Computed values

DFT (r2SCAN) run on monoclinic Ge3 Hf2 N8 Si1 (Cm), antimony at the germanium position (3-fold site), substitution level 1/6 finished: substitution energy = 2.00 eV
DFT (PBEsol) run on rhombohedral Co1 Fe4 Ga2 (R-3m), zinc at the iron position (next to 3 Co, 7 Fe and 4 Ga), substitution level 1/16 finished: substitution energy = 0.38 eV
hybrid DFT (HSE06) run on tetragonal Se4 Sn1 Zr1 (I-4), gallium at the tin position, substitution level 1/5 finished: substitution energy = 0.91 eV
DFT (PBEsol) run on monoclinic B1 Br5 Sc2 Y2 (C2/m), selenium at the bromine position (next to 3 Sc and 1 Y), substitution level 1/15 finished: substitution energy = -0.08 eV
PET-OMat-S (machine-learned potential) run on cubic Ce1 Mg1 Ni4 (F-43m), calcium at the magnesium position, substitution level 1/8 finished: substitution energy = 0.64 eV
DFT (r2SCAN) run on CsCl-type TiCo, palladium at the titanium position, substitution level 1/16 finished: substitution energy = 0.61 eV
DFT (r2SCAN) run on orthorhombic Co3 Fe6 Ni3 Pt4 (Cmmm), gallium at the cobalt position (next to 8 Fe and 4 Pt), substitution level 1/6 finished: substitution energy = -0.72 eV
MS-PBEl run on monoclinic Br2 Cl2 Cu1 Rb2 (P21/c), silver at the copper position, substitution level 1/4 (remark: doubtful: it includes the strain energy of another functional's geometry) finished: substitution energy = -0.25 eV
DFT (LDA) run on cubic In2 N1 Zr6 (Fm-3m), oxygen at the nitrogen position, substitution level 1/4 finished: substitution energy = -1.96 eV
DFT (r2SCAN) run on orthorhombic magnesium ditelluride (Pnnm), selenium at the tellurium position, substitution level 1/32 finished: substitution energy = -0.32 eV
DFT (LDA) run on rock-salt SnSe (Fm-3m), As substituting for Sn, 1 in 16 (remark: doubtful: it includes the strain energy of another functional's geometry) finished: substitution energy = 1.54 eV
vdW-DF run on vysotskite (palladium monosulfide), nickel at the palladium position (site 3 of 3), substitution level 1/16 (remark: doubtful: it includes the strain energy of another functional's geometry) finished: substitution energy = 0.17 eV